Simulation summary

## InGaZnO4 (indium gallium zinc oxide) (P2/m, No. 10), O_i defect, cation-ordered structure, total magnetic moment 0 μB for q = +2 and 1 μB for q = +1
DFT-r2SCAN results
remark: one charge would lose its carrier to a band; this method missed its lab check
ε(2+/1+) − E_v: -0.59 eV
E_c − ε(2+/1+): 2.38 eV

## 4H-SiC, P_Si defect, substitutional site 2a, coordination number 4 with C ligands, mean bond length at the site 1.88 Å
r2SCAN with HSE06 band edges + a hydrogenic model with r2SCAN's band mass results
remark: the host's gap may be too narrow; this method missed its lab check
ε(1+/0) − E_v: 3.09 eV
E_c − ε(1+/0): 0.05 eV
measured: SiC (4H, P63mc): defect level below the conduction band = 93 meV, or 0.093 eV (for P, 300 K, donor, cubic site), defect level below the conduction band = 53 meV (for P, donor, hexagonal site, electrical measurements)

## Cr on Hf's site in free-standing monolayer 1T-HfS2
r2SCAN+rVV10+SOC results
remark: depends on the cell's size; such values missed their lab check
ε(2+/1+) − E_v: -0.52 eV
E_c − ε(2+/1+): 2.08 eV
ε(+2/+1) − E_vac: -7.16 eV

## cuprite Cu2O, Fe_i defect
r2SCAN with HSE06 band edges results
remark: a lower state may be missing; spin-orbit coupling matters here, and is left out; less sure for a partly filled d or f shell
ε(2+/1+) − E_v: 0.47 eV
E_c − ε(2+/1+): 1.56 eV

## an adatom of Sb on free-standing monolayer 1T-SnS2
rev-vdW-DF2 results
remark: a carrier spreads over the cell; such values missed their lab check
ε(0/1−) − E_v: 1.75 eV
E_c − ε(0/1−): -0.27 eV
ε(0/-1) − E_vac: -5.19 eV

## cadmium interstitial in hydrogenated silicon nitride glass (SiN:H), 20 at.% hydrogen, lowest-energy site per supercell, averaged over supercells
r2SCAN+rVV10 on r2SCAN geometries results
remark: not checked against measurements; the glass is a bond-switching model
ε(2+/0) − E_v: 1.48 eV

## m-HfO2, Fe_Hf defect, total magnetic moment 5 μB for q = -1 and 4 μB for q = -2
DFT-HSE06 results
ε(1−/2−) − E_v: 3.56 eV
E_c − ε(1−/2−): 2.16 eV

## wurtzite GaN (P6_3mc, No. 186), Ge_Ga–V_N pair, global-minimum configuration found for each charge state
DFT-r2SCAN results
remark: not checked against measurements
ε(1+/0) − E_v: 1.93 eV
shift per unit pressure of the (+1/0) defect level measured from the valence band edge, E_T − E_V: -3 meV/GPa
pressure coefficient of the depth of the (+1/0) charge transition level below the conduction band edge: 38 meV/GPa

## zinc blende GaP (F-43m, No. 216), Na_Ga defect
DFT-HSE06 results
remark: a less sure level
ε(0/1−) − E_v: 0.49 eV
E_c − ε(0/1−): 1.77 eV

## YAl3N4 (yttrium aluminum nitride) (Cm, No. 8), Cu_Y defect, ordered alloy
G₀W₀@r2SCAN + r2SCAN relaxation energies results
remark: not converged with the cell's size; less sure for a partly filled d or f shell; an unsure finite-size correction; the host's gap may be too narrow; not checked against measurements
ε(4+/2+) − E_v: 0.39 eV

## Se_ad on free-standing ML GaSe
dielectric-dependent range-separated hybrid r2SCAN results
remark: the same atoms are lower as another defect; such values missed their lab check
ε(1+/0) − E_v: 0.66 eV
E_c − ε(1+/0): 3.08 eV
ε(+1/0) − E_vac: -6.13 eV
ε(0/1−) − E_v: 3.18 eV
E_c − ε(0/1−): 0.56 eV
ε(0/-1) − E_vac: -3.61 eV

## N on O's site in amorphous In-Ga-Zn oxide (In:Ga:Zn = 5:1:6), at an O site originally bonded to In at 2.14 Å, In at 2.20 Å, In at 2.21 Å
DFT-r2SCAN results
remark: a learned potential made the glass; not checked against measurements, and a related check on crystals missed; one site in one model
ε(1+/1−) − E_v: 1.03 eV

## free-standing ML β-ZrNCl containing one N_Zr point defect
dielectric-dependent range-separated hybrid r2SCAN results
remark: the defect holds the carrier little better than the perfect sheet does; such values missed their lab check
ε(2+/1+) − E_v: 0.16 eV
E_c − ε(2+/1+): 3.72 eV
ε(+2/+1) − E_vac: -7.81 eV

## 2H-WS2 (P6_3/mmc, No. 194), Sc_W defect
HSE06 + a hydrogenic model with r2SCAN's band mass results
remark: less sure for a partly filled d or f shell; not checked against measurements
ε(0/1−) − E_v: 0.09 eV
E_c − ε(0/1−): 1.50 eV

## zinc blende AlAs (F-43m, No. 216), Co_Al defect, total magnetic moment 2 μB for q = 0 and 3 μB for q = -1
DFT-HSE06 results
ε(0/1−) − E_v: 0.24 eV
E_c − ε(0/1−): 1.84 eV

## single N-for-O substitution in an amorphous oxide with cation composition In:Ga:Zn = 1:3:2, O site, original bond lengths 1.84 Å (Ga), 1.88 Å (Zn), 2.22 Å (In)
DFT-HSE06 results
remark: a learned potential made the glass; not checked against measurements, and a related check on crystals missed; one site in one model
ε(1+/1−) − E_v: 1.38 eV

## 3R-MoS2 (R3m, No. 160), As_Mo defect
r2SCAN+rVV10 with HSE06 band edges results
remark: a charge may not be stable; this method missed its lab check
ε(1−/2−) − E_v: 1.36 eV
E_c − ε(1−/2−): 0.06 eV

## free-standing 2H-MoTe2 monolayer with N replacing one Te atom and a neighbouring Te atom missing from the same plane
r2SCAN+rVV10 results
remark: such values missed their lab check
ε(1+/0) − E_v: -0.18 eV
E_c − ε(1+/0): 1.36 eV
ε(+1/0) − E_vac: -5.26 eV
ε(0/1−) − E_v: 0.52 eV
E_c − ε(0/1−): 0.65 eV
ε(0/-1) − E_vac: -4.55 eV

## β-Si3N4 (P6_3/m, No. 176), Ge_N defect, at the N site with 3 Si neighbors (average distance 1.74 Å), spin moment 1 μB in the 0 charge state and 0 μB in the -1 charge state, with the 0 charge state in a metastable structure
DD-r2SCAN results
remark: one charge is never the lowest (negative U); it has rearranged away from the named sites
ε(0/1−) − E_v: 3.14 eV
E_c − ε(0/1−): 3.81 eV

## zinc blende Ge0.5Si0.5, Ge-site vanadium
r2SCAN with HSE06 band edges results
remark: less sure for a partly filled d or f shell; this method missed its lab check
ε(0/1−) − E_v: 0.12 eV
E_c − ε(0/1−): 0.97 eV

## diamond-cubic Ge, P_Ge–P_Ge pair, global-minimum configuration found for each charge state
DD-r2SCAN results
remark: the pair may not be bound
ε(2+/1+) − E_v: 0.07 eV
shift per unit pressure of the (+2/+1) defect level measured from the valence band edge, E_T − E_V: 8 meV/GPa
pressure coefficient of the depth of the (+2/+1) charge transition level below the conduction band edge: 40 meV/GPa

## diamond cubic Si (Fd-3m, No. 227), V_Si–F_i pair, total magnetic moment 0 μB for q = +1 and 1 μB for q = 0
HISS results
remark: this method missed its lab check
ε(1+/0) − E_v: 0.59 eV
E_c − ε(1+/0): 0.83 eV

## rhombohedral Sb2Te3, As_i defect
HSE06 + a hydrogenic model with r2SCAN's band mass results
remark: an unsure finite-size correction; a lower state may be missing; spin-orbit coupling matters here, and is left out; this method missed its lab check
ε(0/1−) − E_v: 0.00 eV
E_c − ε(0/1−): 0.43 eV

## a vacancy of B beside a vacancy of N in free-standing monolayer h-BN
r2SCAN+rVV10 results
remark: such values missed their lab check
ε(0/1−) − E_v: 2.32 eV
ε(0/-1) − E_vac: -3.73 eV